## intermetallic NiCu2Al2, slab model of the (0001) surface, about 10 Å thick (on the ordered crystal's own axes)
GGA-PBEsol results
lattice parameter a: 2.679 angstrom
average nearest-neighbor distance ⟨dNN⟩: 2.527 angstrom
thickness d from the bottommost to the topmost atom: 8.050 angstrom

## Y2RhZn6 [P-3m1], (11-20) surface, 11.1 Å film
DFT-LDA results
work function φ: 3.76 eV

## Rh2BaGeP (100) [I4mm], 8.0 Å film
DFT-LDA results
average DOS within approximately ±0.2 eV of the Fermi level: 0.504 states/eV per atom

## MgZn2S3 (magnesium zinc sulfide) [Imm2], (010) slab, 11.6 Å film
GGA-PBEsol results
valence band maximum below the vacuum level: 6.43 eV

## intermetallic CrRh2, slab model of the (001) surface, about 11 Å thick, with V for the outermost Cr
HSE results
calculated E_gap: 0.00 eV

## intermetallic Ca3Zn2Ga (10-10) [P-3m1], 13.3 Å film
WC results
work function φ: 2.26 eV

## Hf2RuPdBi2 [I-42d], (010) surface, 4.5 Å film
HSE results
calculated minimum vertical band gap: 0.626 eV

## B6P2AsSb3 [P3m1], neutral B vacancy (next to 3 As and 1 Sb), 48-atom cell
TASK results
remark: doubtful: the moment doesn't fit the electron count, so bands are partly filled on this k-mesh
total magnetic moment per cell: 1.325 μB
largest local spin magnetic moment μ_spin: 0.155 μB

## intermetallic TaNb6Mo2 (100) [C2/m], 9.7 Å film
r²SCAN results
average DOS within approximately ±0.2 eV of the Fermi level: 0.936 states/eV per atom

## TaSn2S4Se2 [C2/m]
r2SCAN+D3(BJ) results
average layer spacing d_avg: 5.981 angstrom

## ordered Hg0.6Zn0.4Te (100) [C2], 20.0 Å film
SevenNet-l3i5 (machine-learned potential) results
E_surf: 0.34 J/m2

## NaCuC2 (sodium copper carbide) [P4/mmm], (110) slab, 7.9 Å film
HISS results
valence band maximum below the vacuum level: 6.31 eV

## intermetallic Ca2Ni (010) [Pnma], 3.9 Å film
HSE12s results
work function φ: 2.90 eV

## intermetallic MnPtNi2 [P4/mmm]
GGA-PBEsol results
average DOS within approximately ±0.4 eV of the Fermi level: 1.108 states/eV per atom
spin polarization near the Fermi level: 20.62 %
largest local spin magnetic moment μ_spin: 3.279 μB

## GaSH [P1], As substituting for S (site 1 of 2), 1 in 8
HSE06+D3(BJ) results
calculated widest band gap in the vicinity of the Fermi level: 1.771 eV
calculated E_LUMO − E_HOMO: 0.590 eV
total magnetic moment per cell: 1 μB
largest local spin magnetic moment μ_spin: 0.265 μB

## Y3Sc2AlN6 (yttrium scandium aluminum nitride) [C2/m], (010) slab, 4.9 Å film
HSE results
valence band maximum below the vacuum level: 2.96 eV

## Cs3GaF6 (cesium gallium fluoride) [R-3], (11-20) slab, 13.4 Å film
DFT-LDA results
conduction band minimum below the vacuum level: 1.80 eV

## Nb3MoN4 (niobium molybdenum nitride) [P-6m2], B_N center (next to 6 Nb), 1 in 16
AM05 results
average DOS within approximately ±0.4 eV of the Fermi level: 0.355 states/eV per atom

## MoIr3 [P63/mmc]
r²SCAN results
lattice parameter a: 5.502 angstrom
cell length c: 4.388 angstrom
lab value: a = 5.487, c = 4.385 Å (MgCd3 type)

## BaMo3Te3 (barium molybdenum telluride) [P6_3/m]
HSE results
elastic tensor component C33: 182.4 GPa
elastic tensor component C44: 38.51 GPa
Poisson's ratio (Voigt–Reuss–Hill average): 0.246
longitudinal sound velocity vl (polycrystalline): 3.548 km s⁻¹
speed of sound (shear waves, polycrystal): 2.060 km s⁻¹
Debye temperature (elastic): 229.4 K

## ordered ZnS0.25Se0.75 [Cm]
Stillinger-Weber (force field) results
V/N: 22.1 A^3/atom

## Ba6ScPbO2 (barium scandium lead oxide) [Fm-3m]
MACE-MPA-0 (machine-learned potential) results
B0: 27 GPa

## intermetallic VPd3 [Pm-3m], Pt_Pd center, 1 in 24
vdW-DF2 results
remark: doubtful
total magnetic moment per cell: 10.23 μB

## Co4Ga3Ge (cobalt gallium germanide) [P4/mmm], (110) slab, 10.0 Å film
r²SCAN results
remark: doubtful
E_surf: 1.35 J/m2

## intermetallic Ag3Al (100) [C2/m], 8.0 Å film
HSE results
remark: doubtful: it includes the strain energy of another functional's geometry
E_surf: 0.99 J/m2

## Y2GeCl2 [R-3m], 2D slab, 2 layers
vdW-DF results
calculated E_gap: 0.23 eV

## Zr3InB [Pm-3m]
GGA-PBEsol results
ΔEf: -0.45 eV per atom

## CrV2WN4 [P-6m2], neutral N vacancy (next to 3 Cr and 3 V), 32-atom cell
r2SCAN+rVV10 results
average DOS within approximately ±0.4 eV of the Fermi level: 0.438 states/eV per atom

## Mg2ZnN2 (magnesium zinc nitride) [I4/mmm], (110) slab, 13.3 Å film
HSE results
calculated E_gap: 1.80 eV

## post-perovskite calcium iridate, Cl_O center (4-fold site), 1 in 18
DFT-LDA results
average DOS within approximately ±0.4 eV of the Fermi level: 0.529 states/eV per atom

## Ca2Ir3PtSi4 [C222], Ga substituting for Si (site 2 of 3), 1 in 12
HSE results
average DOS within approximately ±0.4 eV of the Fermi level: 0.358 states/eV per atom

## MnGeTe3 [R-3], sheet, 2 layers
HSE results
work function φ: 5.34 eV